Simulation summary

DD-RSH-CAM predicts that a Cd atom occupying an Al lattice site in ordered AlSb₀.₇₅As₀.₂₅ (P-43m, No. 215) (chemically ordered alloy) (remark: spin-orbit coupling matters here, and is left out; not converged with the cell's size; this method missed its lab check) has a charge-state transition level (0/1-) referenced to the VBM of 0.11 eV and a charge-state transition level (0/1-) under the CBM of 1.36 eV. DD-RSH-CAM gives an Ir atom occupying a Si lattice site in zircon-type hafnium silicate (remark: spin-orbit coupling matters here, and is left out; less sure for a partly filled d or f shell) a charge-state transition level (2+/1+) referenced to the VBM of 2.08 eV, a charge-state transition level (2+/1+) under the CBM of 6.81 eV, a charge-state transition level (1+/0) referenced to the VBM of 2.99 eV, a charge-state transition level (1+/0) under the CBM of 5.90 eV, a charge-state transition level (0/1-) referenced to the VBM of 4.78 eV and a charge-state transition level (0/1-) under the CBM of 4.11 eV. r²SCAN+rVV10 with HSE06 band edges predicts that an interstitial Si atom in B1 lead selenide (remark: a lower state may be missing; spin-orbit coupling matters here, and is left out; this method missed its lab check) has a charge-state transition level (4+/2+) referenced to the VBM of 0.42 eV and a charge-state transition level (4+/2+) under the CBM of 0.30 eV. DD-r²SCAN gives the complex formed by a Ga atom occupying a Hf lattice site and an Y atom occupying a Zr lattice site in ordered Hf₀.₅Zr₀.₅O₂ (Pc, No. 7) (chemically ordered alloy, most stable configuration at every charge state) (remark: the pair may not be bound; its two charges lie on unlike sites or axes; not checked against measurements) a charge-state transition level (0/2-) referenced to the VBM of 1.65 eV, a linear pressure coefficient of ε(0/-2) − E_VBM of -6 meV/GPa and a pressure coefficient of the (0/-2) transition level relative to the conduction band, as depth below the CBM of 19 meV/GPa. HISS gives the complex formed by a Cl atom occupying a C lattice site and a C interstitial in 4H-silicon carbide (P6₃mc, No. 186) (C_h site, net magnetic moment 1 μB when the charge is 0 and 0 μB when it is -1) (remark: it has rearranged away from the named sites; this method missed its lab check) a charge-state transition level (0/1-) referenced to the VBM of 3.35 eV and a charge-state transition level (0/1-) under the CBM of 0.33 eV. r²SCAN predicts that a P atom occupying a Se lattice site in cubic zinc selenide (total spin moment of 0 μB in the +1 charge state and 1 μB in the 0 charge state) (remark: one charge would lose its carrier to a band; this method missed its lab check) has a charge-state transition level (1+/0) referenced to the VBM of -0.46 eV and a charge-state transition level (1+/0) under the CBM of 2.34 eV. r²SCAN gives the complex formed by a N atom occupying an O lattice site and a S atom occupying an O lattice site in alpha-quartz silica (ground-state configuration in each charge state) (remark: its two charges lie on unlike sites or axes; not checked against measurements) a charge-state transition level (1+/0) referenced to the VBM of 2.08 eV, a linear pressure coefficient of ε(+1/0) − E_VBM of 141 meV/GPa and a pressure coefficient of the (+1/0) transition level relative to the conduction band, as depth below the CBM of -48 meV/GPa. DD-r²SCAN predicts that the complex formed by a C atom occupying an Al lattice site and a Zn atom occupying an Al lattice site in α-aluminum oxide (R-3c, No. 167) (ground-state configuration in each charge state) (remark: not checked against measurements) has a charge-state transition level (0/1-) referenced to the VBM of 6.10 eV, a linear pressure coefficient of ε(0/-1) − E_VBM of -8 meV/GPa and a pressure coefficient of the (0/-1) transition level relative to the conduction band, as depth below the CBM of 58 meV/GPa. r²SCAN+rVV10 with HSE06 band edges + a hydrogenic model with r²SCAN's band mass gives a C atom occupying a Te lattice site in BiSbTe₃ (P2/m, No. 10) (ordered alloy structure, 1a position with a local environment of 4 Sb and 2 Bi, site–neighbour distances averaging 3.21 Å) (remark: an unsure finite-size correction; spin-orbit coupling matters here, and is left out; this method missed its lab check) a charge-state transition level (0/1-) referenced to the VBM of 0.00 eV, a charge-state transition level (0/1-) under the CBM of 0.60 eV, a charge-state transition level (1-/2-) referenced to the VBM of 0.00 eV and a charge-state transition level (1-/2-) under the CBM of 0.60 eV. HSE predicts that a La atom occupying a Hf lattice site in polar orthorhombic hafnia (Pca2₁, No. 29) (total spin moment of 3 μB in the +2 charge state and 2 μB in the +1 charge state) (remark: the same atoms are lower as another defect; the spin is unsure; the host itself traps this carrier about as well) has a charge-state transition level (2+/1+) referenced to the VBM of 0.39 eV and a charge-state transition level (2+/1+) under the CBM of 5.70 eV. DD-r²SCAN predicts that the complex formed by a Ga atom occupying an Al lattice site and a vacant Al site in wurtzite aluminum nitride (total spin moment of 3 μB in the 0 charge state and 2 μB in the -1 charge state) has a charge-state transition level (0/1-) referenced to the VBM of 2.50 eV and a charge-state transition level (0/1-) under the CBM of 4.15 eV. r²SCAN+rVV10 on r²SCAN geometries gives one Be interstitial in FSG (SiOF) with 7% F (ground-state site in each structural model, averaged over models) (remark: not checked against measurements; the glass is a bond-switching model) a charge-state transition level (2+/0) referenced to the VBM of 2.88 eV.